Simulation summary

crystal & symmetry & theory & remark & mean electron effective mass [electron masses] \\
\hline
RbMg$_{3}$ZnPAs$_{2}$ & Pmm2 & r²SCAN & - & 0.26 \\
Ag3AlGa2S6 & P31m & GGA-PBEsol & - & 0.33 \\
Cd$_{5}$S$_{2}$Te$_{3}$ & Imm2 & r²SCAN & - & 0.10 \\
YScCu$_{2}$O$_{2}$Te$_{2}$ & P4mm & r2SCAN+D3(BJ)-ATM & - & 1.16 \\
ScSbO$_{4}$ & Cmmm & WC & - & 0.32 \\
BeCdSe2 & Cm & r²SCAN & - & 0.18 \\
RbTaOBr$_{4}$ & C2 & r2SCAN+D3(BJ) & doubtful & 1.44 \\
Fr$_{2}$Rb$_{2}$Cu$_{3}$AgTe$_{4}$ & Cm & r²SCAN & - & 0.12 \\
GaAl$_{5}$SbAs$_{5}$ & P3m1 & HSEsol & - & 0.14 \\
CaMgAsN$_{3}$ & P2$_{1}$ & r2SCAN+D4 & - & 0.33 \\
BaSrPCl & R3m & TASK & - & 0.51 \\
RbLiMgTe2 & I-4m2 & r²SCAN & - & 0.23 \\
YAt$_{3}$ & Cmcm & r2SCAN+D3(BJ) & - & 0.57 \\
LiLa2NbO6 & P21/c & mTASK & - & 2.29 \\
Fr$_{2}$AgBiBr$_{3}$Cl$_{3}$ & Fmm2 & GAM & - & 0.35 \\
KAg$_{2}$SbCl$_{6}$ & R$\bar{3}$ & GGA-PBEsol & - & 0.88 \\
InGa4AlP6 & P3m1 & LDA & - & 0.18 \\
Cd$_{2}$Mg$_{3}$S$_{3}$Se$_{2}$ & R3m & MS0 & - & 0.20 \\
NaIn$_{2}$I$_{3}$ & Immm & mBJ & - & 0.46 \\
Rb3K2I5 & Immm & GGA-PBEsol & - & 0.32 \\
LiAgAl$_{2}$Te$_{4}$ & I$\bar{4}$ & LDA & - & 0.17 \\
YScAlN$_{3}$ & P3m1 & N12 & doubtful: the gap is so narrow that the bands may be inverted & 0.27 \\
RbNaCdSnCl$_{6}$ & R3 & AM05 & - & 0.52 \\
Li$_{3}$AuSe$_{2}$ & R$\bar{3}$c & PBEsol+D3(BJ) & - & 0.27 \\